Relaxed structures from a DFT study of a free-standing (100) film of 6 cation layers cut from cubic (fluorite, Fm-3m) CeO2; with 1 × (O added as a peroxide) on each face per 29 Å² cell

They can include metastable forms, forms that only their symmetry keeps from distorting, and reference structures, such as a clean host or a free molecule. Many lattices were held, and may come from another functional. Learned potentials proposed many of the starting structures, and made any amorphous part.

A film (12 Ce and 26 O atoms), relaxed in r2SCAN+rVV10:
38
Lattice="5.4268 0 0 0 5.4268 0 0 0 29.9" pbc="T T F"
O 1.862 0.841 7.001
O 0.84 1.863 7.006
O 4.065 4.065 7.111
Ce 2.746 2.74 8.151
Ce 5.391 5.384 8.151
O 4.068 1.348 9.318
O 1.356 4.062 9.319
O 1.356 1.348 9.665
O 4.07 4.061 9.69
Ce 0.007 2.695 10.872
Ce 2.704 5.425 10.872
O 4.07 1.346 12.137
O 1.356 4.059 12.138
O 1.356 1.346 12.319
O 4.069 4.059 12.33
Ce 2.715 2.704 13.593
Ce 5.425 5.412 13.593
O 4.07 1.343 14.878
O 1.356 4.056 14.883
O 1.356 1.343 15.019
O 4.07 4.056 15.024
Ce 5.425 2.695 16.309
Ce 2.715 5.414 16.309
O 4.07 1.34 17.571
O 1.357 4.053 17.582
O 1.356 1.339 17.763
O 4.07 4.053 17.765
Ce 2.705 2.703 19.029
Ce 0.008 5.399 19.029
O 4.07 1.336 20.211
O 1.357 4.05 20.237
O 1.356 1.336 20.583
O 4.07 4.049 20.583
Ce 2.748 0.013 21.751
Ce 5.393 2.658 21.75
O 4.069 1.335 22.791
O 1.866 3.539 22.899
O 0.844 4.561 22.897

A film (12 Ce and 26 O atoms), relaxed in r2SCAN+rVV10:
38
Lattice="5.4268 0 0 0 5.4268 0 0 0 29.9" pbc="T T F"
O 0.823 3.55 7.007
O 1.845 4.571 7.001
O 4.047 1.347 7.111
Ce 5.374 0.029 8.155
Ce 2.73 2.674 8.155
O 1.34 1.352 9.333
O 4.052 4.066 9.333
O 4.053 1.353 9.682
O 1.34 4.066 9.658
Ce 5.419 2.718 10.875
Ce 2.689 5.415 10.875
O 1.341 1.354 12.169
O 4.055 4.067 12.17
O 4.055 1.353 12.301
O 1.342 4.067 12.292
Ce 2.701 2.709 13.593
Ce 5.41 5.426 13.593
O 1.343 1.354 14.95
O 4.057 4.068 14.95
O 4.057 1.354 14.95
O 1.343 4.068 14.951
Ce 2.702 0 16.307
Ce 5.411 2.709 16.307
O 4.057 1.355 17.6
O 1.344 4.068 17.609
O 1.344 1.355 17.73
O 4.057 4.068 17.73
Ce 2.692 2.72 19.025
Ce 5.422 5.417 19.025
O 4.057 1.356 20.217
O 1.343 4.069 20.244
O 1.343 1.355 20.567
O 4.057 4.069 20.567
Ce 2.734 0.033 21.745
Ce 5.378 2.678 21.746
O 4.057 1.357 22.789
O 1.855 3.558 22.898
O 0.834 4.579 22.899
